First-principles data

With r²SCAN+rVV10, we obtain for the reaction H* + H* → H2(g) (recombinative desorption) at two bonded surface atoms (Ga-H and P-H) on otherwise clean GaP(110) surface (1.25 nm² supercell) a H–H separation in the transition state (bond formed in the reaction) of 1.16 Å, a TS bond length of the scissile Ga-H bond of 1.68 Å, a TS bond length of the scissile P-H bond of 1.72 Å and a transition-state ν_imag (lower bound) of 1159 cm-1.

With binary-encounter-Bethe (BEB) theory on G0W0 levels//ωB97X-D3(BJ), we obtain for gaseous Zr(OiPr) (name: isopropoxozirconium) (remark: not checked against measurements) a 50 eV total electron ionisation (EI) cross-section of 17.2 Å², a 70 eV total electron ionisation (EI) cross-section of 17.4 Å², a 100 eV total electron ionisation (EI) cross-section of 16.5 Å², a 200 eV total electron ionisation (EI) cross-section of 12.8 Å², a 500 eV total electron ionisation (EI) cross-section of 7.39 Å² and a 1000 eV total electron ionisation (EI) cross-section of 4.46 Å².

With LAK on r²SCAN geometries, we obtain for a Ga atom (bonded to 4 O; 3.68 Å from the defect) at interstitial H (charge -1; as a hydroxyl; nearest metals Ga at 2.5 Å, Zn at 2.6 Å, Zn at 2.7 Å, Ga at 2.7 Å and Ga at 3.6 Å) in amorphous Ga-Zn oxide (Ga:Zn = 1:1) (remark: such values missed their lab check; a learned potential made the glass; metals trap two of the electrons; includes a lasting rearrangement of the glass; the sign means little, as η is near 1) a C_Q(⁷¹Ga) of 9.8 MHz.

Calculations on an O atom (bonded to 2 In and 1 Ga at 1.84 to 2.12 Å) in a-In-Ga-O (cation ratio In:Ga = 1:2) (pristine, quenched model 4) with LAK on r²SCAN geometries (remark: such values missed their lab check; a learned potential made the glass) yield a C_Q(¹⁷O) of 5.42 MHz.

With r²SCAN+rVV10, we obtain for the reaction Ga(CH3)3(g) + NH2* → NH(Ga(CH3)2)* + CH4(g) (exchange with a surface group; the two bonds swap partners) at a surface In atom on otherwise H-covered InN(0001) (H on three top atoms in four, a neighbouring In bears H, 1.30 nm² cell) (remark: other bonds change too; the surface rearranged as it relaxed) a TS distance between the Ga and N atoms that become bonded of 1.97 Å, a TS distance between the C and H atoms that become bonded of 1.41 Å, a d(Ga–C) at the TS (bond cleaved) of 2.25 Å, a d(N–H) at the TS (bond cleaved) of 1.37 Å and a lower bound on the magnitude of the imaginary frequency at the transition state of 1476 cm-1.

With HSE06-D3(BJ)//r²SCAN+rVV10 with a ωB97M-V cluster correction, we obtain for the reaction N-H* + PO(OMe)3 → N-PO(OMe)2* + MeOH (first ligand exchange) on β-Si3N4(0001) slab with 6.0 NH2 and 6.0 NH surface sites per nm² (1.50 nm² supercell) (remark: r2SCAN+rVV10 missed its lab check on barriers) an E_act (adsorbed reactants → TS) of 1.82 eV, a transition-state energy relative to the separated reactants of 1.13 eV, a transition-state energy relative to the adsorbed products of 1.86 eV and an overall barrier for reaction and desorption, taken as the largest uphill energy difference from any earlier to any later state of 1.82 eV.

With r²SCAN+rVV10, we obtain for the reaction SiHCl3(g) → SiCl3* + H* (dissociative adsorption; SiCl3 goes to the Sn atom and H to the Ge atom) at the two atoms of one dimer (bare Ge and bare Sn) on clean Ge(001)-2×1 (2.56 nm² cell) a TS distance between the Si and Sn atoms that become bonded of 2.84 Å, a TS distance between the H and Ge atoms that become bonded of 1.74 Å, a d(Si–H) at the TS (bond cleaved) of 1.71 Å and a lower bound on the magnitude of the imaginary frequency at the transition state of 85 cm-1.

With rev-vdW-DF2//r²SCAN+rVV10, we obtain for the reaction I* + H* → HI(g) (recombinative desorption) at the two atoms of one dimer (Si-I and Ge-H) on H/Si(001)-(2×1), H-covered everywhere but the reaction site (2.36 nm² surface cell) (remark: not checked against measurements) an E_rxn to fully separated products of 2.48 eV, a pre-desorption reaction energy (to adsorbed products) of 2.03 eV and a desorption energy of the gaseous product of 0.46 eV.

Calculations on H loss from Si3H8* to give SiH3SiHSiH3* and H* on the Si-terminated (110) facet of Mo3Si already carrying 7.4 Br adatoms per nm² (surface cell area 1.35 nm²) with optB88-vdW//rev-vdW-DF2 (remark: the same calculation in rev-vdW-DF2 missed its lab check on clean surfaces' barriers; the saddle has no imaginary mode on a rigid slab) yield an apparent activation energy relative to the gas-phase reactant of 0.74 eV.

Calculations on the band of the rock of CH3 bonded to N (mixed with the umbrella of CH3 bonded to Si; the higher in wavenumber of 2 such; one mode per cell) at the reacting site after the step SiMe3(NMe2) → SiMe3* + NMe2* on bare GaAs(110) (1.4 nm² cell) with PBEsol (remark: not checked against measurements; the product may have lower forms; rough, from few k-points) yield an in-plane infrared intensity Ix + Iy per cell of 58 km/mol.

With optB88-vdW//rev-vdW-DF2, we obtain for the reaction SiH3Cl* → SiH2Cl* + H* on Si-terminated IrSi(011) (axes b < a < c) precovered with 5.1 F per nm² (1.57 nm² cell) (remark: the same calculation in rev-vdW-DF2 missed its lab check on clean surfaces' barriers; any barrier to entering the layer is left out) an apparent activation energy relative to the gas-phase reactant of -0.55 eV.

With r²SCAN+rVV10, we obtain for Y/Cl co-substituted polar orthorhombic ZrO2, Y at 6.25% of the cation sublattice and Cl at 3.12% of the anion sublattice (zero external stress, random alloy modelled by one Zr30Y2O62Cl2 SQS) a theoretical density of 5.933 g cm⁻³ and an effective polar-mode frequency of 292 cm-1.